DFT results

Cs2SrSn2S4(100) surface (C2/m), thickness t = 7.9 Å by HSE06 => electron affinity 2.72 eV
RbKMnF6(110) surface (F-43m), thickness t = 5.9 Å by r2SCAN => electron affinity 4.23 eV
HfCuGe2 (P4/nmm), Y substituting for Hf, 1 in every 8 substituted by r2SCAN+SOC => density of states within about 0.4 eV of the Fermi level 0.365 states/eV per atom
MgCdZnSe3(11-20) surface (P3m1), thickness t = 10.4 Å by HISS => ionization energy 6.69 eV
KNa2CrO4(100) surface (I-42m), thickness t = 8.6 Å by PBEsol => surface energy 0.50 J/m2
Fe5Co3Pd2 (C2/m) by r2SCAN => density 8.946 g/cm³, mean distance to the nearest neighbour 2.464 Å, lattice constant a 13.36 Å, lattice constant b 3.939 Å, lattice constant c 5.100 Å, β of the conventional cell 112.3 °
Ta2Al(001) surface (I4_1/amd), thickness t = 6.5 Å by rev-vdW-DF2 => density of states within about 0.2 eV of the Fermi level 0.780 states/eV per atom
ordered In0.25Al0.75P0.5Sb0.5 (Cmm2), Si substituting for Sb, 1 in every 8 substituted by HSE06 (remark: doubtful: it includes the strain energy of another functional's geometry) => substitution energy 1.35 eV
CdI2-type hafnium disulphide, two-dimensional (2D) nanosheet, 2-layer stack by PBE0@PBE => calculated band gap 2.83 eV; vs experiment: bulk HfS2 (P-3m1): band gap = 1.96 eV (indirect)
MgZr2Sn (I4/mmm) by LDA => calculated band gap 0.00 eV
RuNi8(100) surface (I4/mmm), thickness t = 11.2 Å by PBEsol => density of states within about 0.2 eV of the Fermi level 1.679 states/eV per atom, spin polarisation near the Fermi level -34.96 %, largest spin moment on one atom 0.816 μB
MnFe2Ni2 (R-3m), (0001) surface, 8.0 Å film by BEEF-vdW (remark: doubtful: it includes the strain energy of another functional's geometry) => surface energy 2.19 J/m2